Computed values

amorphous Ga2O3, O atom (of a hydroxyl; neighbours Ga at 1.84 Å (which has 4 O), Ga at 2.10 Å (5 O); H at 1.003 Å; 1.0 Å from the defect) at interstitial H (charge -1; as a hydroxyl; nearest metals Ga at 2.5 Å, Ga at 2.5 Å, Ga at 2.8 Å, Ga at 3.0 Å and Ga at 3.0 Å) / HSE06 ΔSCF on r²SCAN geometries (remark: a learned potential made the glass; metals trap two of the electrons, and in HSE06 such forms are almost never as stable as charge +1; includes a lasting rearrangement of the glass; without the cell's charged background, about 0.2 eV higher per unit of positive charge) / O 1s XPS binding energy shift vs. the mean over O atoms in the defect-free film 0.52 eV
fourth intermediate in the aqueous cleavage of the Si-O bond of Si(NH2)3-OSiH3 (a cluster model of silicon oxynitride) by water (helped by H3PO4), 3 further explicit waters, etchant at 1 mol/L, associative path; at this point: adduct / ωB97M-V/SMD//B3LYP-D4 / Wiberg bond index of the Si–O bond to the leaving group 0.72 / IAO atomic charge at the Si centre 1.84 e / IAO partial charge of the leaving oxygen atom -1.01 e
amorphous SiO2 with 4.1 OH per nm², carrying the product of O-H* + MoOF4 → O-MoOF3* + HF, reaction MoOF3* + H2 → MoHF3(OH)*, cell footprint 1.45 nm², gas pressure set to 10 Pa / transition-state theory on r²SCAN+rVV10 (remark: not checked against measurements; one patch of a glass that a learned potential made; the product can fall back, so it assumes a further step that takes 1 s; the slab has a lower form; with estimated vibrations) / log10(net TOF / s⁻¹) at 150 °C, without competing reactions -27.1 / log10(net TOF / s⁻¹) at 250 °C, without competing reactions -24.1 / log10(net TOF / s⁻¹) at 350 °C, without competing reactions -22.1 / log10(net TOF / s⁻¹) at 450 °C, without competing reactions -20.7
oxidation of the Si–H bond in SiF3-H by peracetic acid in aqueous solution, with 3 extra water molecules treated explicitly, 1 mol L⁻¹ etchant, oxidation via a multistep mechanism / r²SCAN-D4/SMD//B3LYP-D4 (remark: this method missed its lab check; the change with temperature is unreliable; B3LYP-D4 and ωB97M-V disagree, so the saddle may be misplaced) / per-bond log10 TST rate (rate in s⁻¹) for 1 M etchant at T = 80 °C 7.7
bare monoclinic HfO2(-111), reaction Hf* + 4 CF3COOH(g) → Hf vacancy holding 4 H + Hf(CF3COO)4(g) at a top Hf atom (originally bonded to 6 O), 1.31 nm² cell / ωB97M-V//r²SCAN+rVV10 (remark: r2SCAN+rVV10 missed its lab check on which materials etch) / total reaction energy per atom removed -1.69 eV
Cl-adsorbed InP(110) (θ = 5.4 Cl/nm², initially adsorbate-free surface), removal of one surface atom as InCl3(g), A = 1.47 nm² per surface cell / rev-vdW-DF2//r²SCAN+rVV10 (remark: not checked against measurements; a rebuilt layer, which a real surface needn't reach; an upper bound) / removal energy of the most easily removed site found, with surface species providing any ligands 2.72 eV
pristine hexagonal La2O3(0001), N atom (in C2H6N; bonded to 2 C, and to 2 La of the surface) of the adsorbed product of the step Hf(NMe2)4 → Hf(NMe2)3* + NMe2*, adsorption density 0.83 nm⁻² / r²SCAN on r²SCAN+rVV10 geometries (remark: the product may have lower forms; a little less sure, as it converged slowly) / Bader charge on N in the core-hole state, including the charge of the hole -1.21 e / core-hole-induced increase in the adsorbate's Bader electron count (overestimates CT) 0.19
ZnInGaO4 (space group R3m, rhombohedral), beryllium incorporated on the gallium sublattice, ordered structure, -1 charge state / HSE (remark: its small supercell probably lowers the symmetry) / nearest-neighbor Be–O distance 1.61 angstrom / radial force constant of the shortest Be–O pair 6.8 eV/Å² / distance between Be and its 2nd closest neighboring O atom 1.75 angstrom / bond-stretching force constant between beryllium and its 2nd closest oxygen atom 0.1 eV/Å² / interatomic distance r(Be–O) to the 3rd through 4th closest O atoms 1.76 angstrom / k_stretch(Be–O) for the 3rd–4th nearest O -0.2 eV/Å²
F on O's site in amorphous In-Ga-Zn oxide (In:Ga:Zn = 1:1:4), at an O site originally bonded to Zn at 1.97 Å, Zn at 1.97 Å, In at 2.08 Å, In at 2.48 Å, Fermi level at the conduction band minimum, against ½F2 and ½O2 / r²SCAN (remark: a learned potential made the glass; not checked against measurements; one site in one model; in a larger cell the conduction band may take its electrons) / formation energy in charge state -1 0.82 eV
reaction Ru(C6H6)(chd)* → Ru(cyclo[CCHCHCHCHCH])(chd)* + H* on Ru(0001) precovered with 2.5 CN per nm², 1.59 nm² cell, chd: 1,3-cyclohexadiene / harmonic transition-state theory on optB88-vdW//rev-vdW-DF2 (remark: the same calculation in rev-vdW-DF2 missed its lab check on clean surfaces' barriers; any barrier to entering the layer is left out) / log10 of the reactive sticking coefficient at 300 °C, neglecting site blocking by the layer 0.0
clean AlN(000-1)-2×2 with Al adatoms, reaction H2(g) → H* + H* (dissociative adsorption; H goes to the Al adatom and H to the N rest atom) at an adatom and the nearest rest atom (bare Al and bare N), 1.00 nm² cell / rev-vdW-DF2//r²SCAN+rVV10 (remark: r2SCAN+rVV10 missed its lab check on barriers) / ΔE‡ (from the adsorbed state) 0.31 eV / E_TS − E(separated reactants) 0.19 eV / activation energy for the back reaction 2.59 eV
pair of neutral Be and Xe atoms in vacuum, lowest state found, referenced to the free atoms / scalar-relativistic Hartree-Fock (remark: not checked against measurements) / V(r = 1.5 Å) 11.75 eV / V(r = 1.6 Å) 8.573 eV / V(r = 1.8 Å) 4.873 eV / V(r = 2 Å) 3.163 eV / V(r = 2.2 Å) 2.155 eV / V(r = 2.4 Å) 1.496 eV
a regular O atom near the interface of amorphous SiO2 on amorphous InGaZnO4 (model 2), 6.4 Å into the amorphous InGaZnO4 from interface 2, total charge +1, reaction: O-H → H on another O, sought towards the channel's middle / HISS + transition-state theory with a kT/h prefactor (remark: one path at one site in one model; may include a change elsewhere in the stack; the products have a lower arrangement; not checked against measurements) / log10 k_−1 (k_−1 in s⁻¹, reverse step, ZPE-corrected) at 125 °C 6.1 / log10 k_−1 (k_−1 in s⁻¹, reverse step, ZPE-corrected) at 400 °C 9.1
defect complex V_O + 2 H near the heterointerface of an amorphous HfO2 film on amorphous SiO2, distance from interface 1 into the amorphous HfO2: 0.3 Å / TASK (remark: one site in one model; a metastable level in HSE06; the glass itself may hold the carrier; the same calculation in HSE06 missed its lab check) / +1/0 trap level above the valence band edge of amorphous HfO2 0.81 eV / 0/-1 trap level above the valence band edge of amorphous HfO2 4.54 eV
pair of neutral Al and As atoms in vacuum, head-on approach along the lowest potential curve found, at the stated c.m. energy / scalar-relativistic LDA (remark: not checked against measurements) / apsis of the collision at 1 eV 1.680 angstrom / apsis of the collision at 3 eV 1.599 angstrom / apsis of the collision at 10 eV 1.425 angstrom / apsis of the collision at 30 eV 1.190 angstrom / apsis of the collision at 100 eV 0.908 angstrom / apsis of the collision at 300 eV 0.690 angstrom
gaseous TiCl(NH2)3, name: triamidochlorotitanium / r²SCAN-D4//ωB97X-D3(BJ) (remark: not checked against measurements) / vertical IP 9.10 eV / first adiabatic ionization energy 8.37 eV / electron affinity (vertical) -0.04 eV / adiabatic electron affinity (AEA) 0.47 eV / VDE (anion) 0.99 eV
monoclinic HfO2 (space group P21/c), interstitial Ni, charge +2, no free-carrier scattering, 1e20 defects/cm³, 300 K, relaxation-time approximation / PBEsol (partly with r²SCAN force constants) + T-matrix and Boltzmann transport (remark: the same calculation in r2SCAN missed its lab check on dopants that give free carriers; the defect's scattering is probably a little low; the host's anharmonic force constants fit less well than usual) / upper cutoff frequency for 50% of the cumulative phonon thermal conductivity 2.1 THz / phonon mean free path (MFP) at which cumulative κ reaches 50% of the total 42 nm
ScF3(100) at its fivefold site, reaction Sc(py)* + pyridine(g) → Sc(py)2* (py = pyridine) at a top Sc atom (originally bonded to 5 F), A = 1.62 nm² per surface cell / r²SCAN+rVV10 (remark: not checked against measurements; a state may be metastable) / ligand uptake energy (negative = exothermic) -0.45 eV
fluorine substituting for oxygen in amorphous indium gallium zinc oxide (In:Ga:Zn = 2:1:2), O site originally coordinated by Zn (2.01 Å) and three In (2.08, 2.19, 2.24 Å), E_F at the CBM, referenced to ½F2 and ½O2 / HSE (remark: a learned potential made the glass; not checked against measurements; one site in one model; the ion has left its site, so it's more like an interstitial near a neutral vacancy) / formation energy in charge state -1 0.50 eV
rutile TiO2 with 1 Gd for Ti and 1 F for O in 8 formula units, lowest arrangement found, stress-free, space group P1, the ideal rutile cell's axes a ≤ b / PBEsol on r²SCAN+rVV10 geometries (remark: not checked against measurements) / average Born effective charge of Ti along the a axis 5.56 e / mean Born effective charge Z*_bb of Ti 5.60 e / average Born effective charge of Ti along the c axis 6.62 e / average Born effective charge of Gd along the a axis 4.34 e / mean Born effective charge Z*_bb of Gd 4.20 e / average Born effective charge of Gd along the c axis 5.08 e
the reaction Ta(NH)I5* + H* → Ta(NH)I4* + HI* on N-terminated ε-TaN(10-11) / RPBE//rev-vdW-DF2 (remark: this method puts whole depositions too far uphill; a pose with a barely broken bond is lower) / energy of reaction with all species adsorbed separately -1.25 eV
gas-phase reaction CH3C(CH3)2CH3 → CH3C(CH2)(CH3)CH3 + H / CCSD(T)//PBE0-D3(BJ) (remark: not checked against measurements) / 298 K enthalpy of reaction 427.9 kJ/mol
coherent epitaxial Ag film on Zn(0001) / RPBE (remark: the same calculation in r2SCAN+rVV10 missed its lab check on wetting) / energy per atom to add ML 1, referenced to strain-free bulk metal (negative if wetting) 0.33 eV / energy cost per atom of growing monolayer 2 from strain-free bulk metal 0.33 eV / energy cost per atom of growing monolayer 3 from strain-free bulk metal 0.27 eV / first-monolayer wetting energy per unit area relative to the bulk metal (negative = wetting) 0.85 J/m2 / binding energy per atom of the first monolayer relative to free atoms (positive = bound) 1.69 eV / E_buried − E_overlayer per film atom, for the first monolayer under the top substrate layer -0.08 eV
monoclinic Hf0.5Zr0.5O2 (P21/c) with uncompensated O vacancies on 1.56% of O sites, Hf16Zr16O63 SQS supercell, one configuration, matched to the polar phase's (001) plane at -2% biaxial strain, own lowest-energy orientation / r²SCAN+rVV10 / Born effective charge Z* of Hf (average) 5.24 e / Born effective charge Z* of Zr (average) 5.14 e / Born effective charge Z* of O (average) -2.64 e
diffusion of the Co vacancy along the coincidence interface of B20 CoSi(001) with two sheets of graphene, 4:15 interface supercell, layers twisted by 15°, graphene lattice strained 0.8% and -3% / r²SCAN+rVV10 (remark: the same calculation in r2SCAN missed its lab check; an idealized interface; the host has moments that may be an artifact; not relaxed in its magnetic state; the interface was relaxed in a higher electronic state) / migration barrier along [100] 2.37 eV / migration barrier along [010] 2.37 eV
SiO adsorbed on Si-terminated hexagonal MoSi2(10-11) / rev-vdW-DF2 / change in zero-point energy upon adsorption 0.04 eV / net Bader charge of the adsorbate -0.89 e / adsorption-induced work function change at a coverage of one adsorbate per 1.07 nm² -0.05 eV / wavenumber of the stiffest harmonic adsorbate mode 615 cm-1
4H-SiC (space group P63mc), vacancy of C, 4H polytype, charge +1, spin 1/2, on the quasi-cubic site of C, about Cs symmetry, nucleus: Si with 4 C at 1.88 to 1.89 Å, 5.1 Å from the atom with the most spin / HSE / net unpaired spin inside the atomic Voronoi polyhedron 0.006 electrons / site-projected net spin of s character (PAW sphere) 0.002 electrons / PAW-sphere p spin population of the atom 0.002 electrons
third intermediate in the aqueous cleavage of the Si-O bond of Si(OH)F2-OSiH3 (a cluster model of SiO2) by acid hydrolysis with H3O⁺, 3 further explicit waters, etchant at 1 mol/L, associative path; at this point: adduct / B3LYP-D4/C-PCM / Si(central)–O(leaving) bond length 1.886 angstrom
gaseous HCOF, name: formyl fluoride / ωB97X-D3(BJ) / Hirshfeld charge on C 0.22 e / Hirshfeld charge on O -0.23 e / Hirshfeld charge on H 0.09 e / Hirshfeld charge on F -0.08 e
V_N near the Al2SiO5/GaN(0001) interface, 1.5 Å into the GaN from interface 1, the Ga face, (0001), of GaN against Al2SiO5, total charge +2, reaction: H in the N vacancy → the vacancy + H on a nearby anion / HSE (remark: one path at one site in one model; not checked against measurements) / forward activation energy 2.16 eV / barrier height for the reverse reaction 1.36 eV / reaction energy ΔE_r (E_FS − E_IS) 0.80 eV
gaseous RuCl2Br2⁺, doublet, cation of: dibromodichlororuthenium / r²SCAN-D4//ωB97X-D3(BJ) / ΔE_elec (quartet − doublet) 0.14 eV
wurtzite ZnO (space group P63mc), Mg on Zn's site next to Sn on Zn's site, charge +2, atom: O with 1 Sn at 1.98 Å, 1 Mg at 2.03 Å and 2 Zn at 2.08 to 2.09 Å, 2.0 Å from the defect / r²SCAN ΔSCF (remark: such values missed their lab check) / ΔBE(O 1s) vs. defect-free bulk 1.82 eV / O 1s BE shift due to initial-state effects, relative to the perfect lattice 1.81 eV / final-state relaxation contribution to the O 1s BE shift from the perfect-lattice value 0.01 eV